Computed values

According to DFT (PBEsol), CdAlAsO (Pca2₁, No. 29) has a transverse speed of sound in a polycrystal of 2.196 km/s and an elastic Debye temperature of 277.2 K.
At the PBEsol+SOC level, MgFeF₆ (R3̄, No. 148) shows a largest spin moment on one atom of 3.245 μB and a largest orbital moment on one atom, in size of 0.004 μB.
At the DFT (r2SCAN) level, CaAgGaAl2 (I4mm) shows a volume of 19.9 Å³ per atom.
At the PET-OMat-S (machine-learned potential) level, LiNbO3-type LiTaO₃ (-1.5% axial strain in the [0001] direction) (remark: without LO-TO splitting) shows a highest zone-center phonon of 894 cm⁻¹.
According to DFT (LDA), BaHgAsH (P4/nmm) (-0.5% biaxial strain in the (001) plane) has a volume of 20.9 Å³ per atom.
According to DFT (r2SCAN), AgLiHgSiS₄ (I4̄, No. 82) (in the unit cell of AgLiHgSiSe₄) (remark: without LO-TO splitting) has a highest zone-center phonon of 455 cm⁻¹.
According to MACE-MPA-0 (machine-learned potential), WNi₄ (I4/mmm, No. 139) (in the unit cell of WRh₄) has a lowest optical phonon at the zone centre (negative if imaginary) of 42.47 cm⁻¹.
At the DFT (r2SCAN) level, SrMgZnAl2 (I-4m2) (on the lattice of SrMgZnGa2) shows a resistivity times mean free path, ρλ (along c) of 11.28 10⁻¹⁶ Ω m².
According to hybrid DFT (HSE06), Cs2SrMgI2Br4 (I4/mmm) (on the lattice of Cs2CaMgI2Br4) has a calculated smallest direct gap of 5.027 eV.
According to rVV10, InGeO₃ (P3̄1m, No. 162) has a lowest optical phonon at the zone centre (negative if imaginary) of 71.85 cm⁻¹, a mean lattice thermal conductivity at 300 K of 17.05 W/(m K), a lattice thermal conductivity across the c axis at 300 K of 18.93 W/(m K) and a mean lattice thermal conductivity at 300 K with a single isotope of each element of 17.19 W/(m K).
According to DFT (PBEsol), Hg2Cd3S2Te3 (Imm2) (on the lattice of Hg2Zn3S2Te3) has a lowest optical phonon at the zone centre (negative if imaginary) of -28.17 cm⁻¹.
At the EV93 level, MgAl₂Se₄ (I4̄2m, No. 121) (remark: doubtful) shows a hole mass (harmonic mean over directions) of 1.132 m_e.
According to HSE03, Ti₂TaPd₃Ge₃ (Amm2, No. 38) has a volume of 15.5 Å³ per atom.
According to DFT (r2SCAN), ScTaO₄ (I4̄m2, No. 119) (-2.25% axial strain in the [001] direction) has an energy relative to the unstrained cell of 3.145 meV/atom and a uniaxial stress, positive in tension of -3.152 GPa.
According to PBEsol+U, BaMnWO6 (P312) has a magnetic moment of 0.33 μB per atom.
At the PET-OMat-S (machine-learned potential) level, LaCoIn₅ (P4/mmm, No. 123) (remark: without LO-TO splitting) shows a highest zone-center phonon of 172 cm⁻¹.
According to hybrid DFT (HSE06), Ba₄P₂S (Cmce, No. 64) has a highest zone-centre vibration of the computed cell of 288.6 cm⁻¹.
At the TASK level, Ca3SnSe4 (P4/mmm) (-1.6% biaxial strain in the (001) plane) shows a calculated smallest direct gap of 0.813 eV.
At the DFT (r2SCAN) level, InB₃N₃P (R3m, No. 160) shows an electron effective mass of 0.42 electron masses.
At the DFT (r2SCAN) level, Ga₂B₂AsBi₃ (C2, No. 5) shows a density of 7.603 g/cm³, a mean distance to the nearest neighbour of 2.317 Å, a lattice constant a of 12.51 Å, a lattice constant b of 5.817 Å, a lattice constant c of 5.774 Å and a β of the conventional cell of 116.2 °.
According to MACE-MPA-0 (machine-learned potential), Ti2NiAl8 (P4/mmm) (remark: without LO-TO splitting) has a highest zone-center phonon of 354 cm⁻¹.
According to hybrid DFT (HSE06), MgHfIrGa (F-43m) has a volume of 16.7 Å³ per atom.
According to DFT (PBEsol), SrIrZnGa (R3m, No. 160) has a resistivity times mean free path, ρλ (in the basal plane) of 11.88 10⁻¹⁶ Ω m², a Poisson's ratio (Hill average) of 0.346, a longitudinal speed of sound in a polycrystal of 3.601 km/s, a transverse speed of sound in a polycrystal of 1.747 km/s and an elastic Debye temperature of 208.6 K.
According to DFT (PBEsol), Fr₂MnI₄Cl₂ (I4/mmm, No. 139) has a shear modulus (Hill average) of 5.77 GPa, a Young's modulus (Hill average) of 14.85 GPa, a highest zone-centre vibration of the computed cell of 345.5 cm⁻¹, a largest spin moment on one atom of 3.084 μB, a Poisson's ratio (Hill average) of 0.287 and a longitudinal speed of sound in a polycrystal of 1.907 km/s.